Computed values

| Compound | Space group | Case | Functional | Remark | Result |
|---|---|---|---|---|---|
| tetragonal Nb₅Se₄ (100)/tetragonal CuGaS₂ (103) stack | - | - | r2SCAN+rVV10 with HSE06 band edges | this method failed a lab check: a barrier's change between two metals on one substrate | Φ_Bn 1.16 eV; Φ_Bp 1.02 eV |
| orthorhombic InBr (010) on cubic Ge (100) | - | - | r2SCAN+rVV10 with HSE06 band edges | - | valence band step from the substrate to the film -0.531 eV; conduction band step from the substrate to the film 0.104 eV |
| fcc Au (111)/rhombohedral Sb₂Te₃ (0001) | - | - | r2SCAN+rVV10 | - | minimum interfacial distance 2.78 Å; potential step due to the interface dipole 0.833 eV |
| tetragonal AlInP₂ (100) [zincblende (110)]/monoclinic Li₃TaO₄ (001) | - | - | r2SCAN+rVV10 | - | W_sep 0.978 J/m²; minimum interfacial distance 1.82 Å; potential step due to the interface dipole 1.69 eV |
| cubic TmAu (111)/hexagonal Mg (0001) | - | - | r2SCAN+rVV10 | - | W_sep 2.00 J/m²; minimum interfacial distance 2.64 Å; contact potential difference (CPD) 0.000709 eV |
| Pm-3m BaMoO3(111) on P63/mmc Ru(0001) | - | - | r2SCAN+rVV10 | - | W_sep 3.60 J/m²; minimum interfacial distance 2.28 Å; contact potential difference (CPD) -1.06 eV |
| bcc W (110)/tetragonal TiAl₃ (112) | - | - | r2SCAN+rVV10 | - | W_sep 4.85 J/m²; minimum interfacial distance 2.65 Å; contact potential difference (CPD) 0.834 eV |
| cubic C (100)/β-Mg₂V₂O₇ (010) | - | - | r2SCAN+rVV10 | - | W_sep 1.63 J/m²; minimum interfacial distance 1.37 Å; potential step due to the interface dipole 0.178 eV |
| Mg3MoO6 | R-3 | (11-20) surface | r2SCAN | - | γ_surf 1.04 J/m² |
| PbFCl-type BaHBr (001) on zircon-type ZrSiO₄ (110) | - | - | r2SCAN+rVV10 with HSE06 band edges | - | valence band step from the substrate to the film 2.48 eV; conduction band step from the substrate to the film 0.0665 eV |
| bilayer with ZrNBr on top of MoS₂ | - | - | r2SCAN+rVV10 | - | E_b 15.4 meV Å⁻²; van der Waals gap 3.47 Å; interface dipole barrier -0.0680 eV |
| cubic YSe (100)/tetragonal TaMoN (001) | - | - | r2SCAN+rVV10 | - | W_sep 1.07 J/m²; minimum interfacial distance 2.49 Å; contact potential difference (CPD) -0.113 eV |
| bilayer with ZrSeS on top of HfSeS | - | - | r2SCAN+rVV10 with HSE06 band edges | - | conduction band step from the bottom layer to the top layer -0.137 eV |
| GaAs₀.₉₃₇₅P₀.₀₆₂₅/In₀.₂₅Ga₀.₇₅P heterostructure on Al₀.₃₇₅Ga₀.₆₂₅P(110) | - | - | HSE06 with spin–orbit coupling | - | conduction band step from the first layer to the second layer 0.0593 eV; valence band step from the second layer to the first layer 0.561 eV; calculated band gap E_g of the first layer 1.23 eV; calculated band gap E_g of the second layer 1.85 eV |
| Fm-3m Fe3Si(111) on Fm-3m CaF2(111) | - | - | r2SCAN+rVV10 | - | minimum interfacial distance 2.03 Å; potential step due to the interface dipole 1.32 eV |
| bilayer with LaOI on top of ZrSe₃ | - | - | HSE06 with r2SCAN's spin-orbit shift | - | calculated band gap E_g of the bottom layer 1.22 eV; calculated band gap E_g of the top layer 4.50 eV |